Computed values

When amorphous indium gallium tin oxide (In:Ga:Sn = 1:1:1 in atomic ratio) with interstitial hydrogen is calculated with DFT-r2SCAN (remark: a learned potential made the glass; not checked against measurements; leaves out levels buried in the valence band; some of its traps are shallow in r2SCAN, and may ionise in a larger cell), the standard deviation of the filled Kohn-Sham defect-level position over sites, q = -1, as OH beside two trapped electrons is 0.38 eV.
When missing oxygen atom in amorphous In-Mg-Zn oxide with In, Mg and Zn in the atomic ratio 3:1:2 is calculated with DFT-r2SCAN (remark: a learned potential made the glass; probably too shallow; leaves out levels buried in the valence band; some of its traps are shallow in r2SCAN, and may ionise in a larger cell), the standard deviation across sites of the occupied Kohn–Sham defect state energy, in the 0 charge state is 0.26 eV.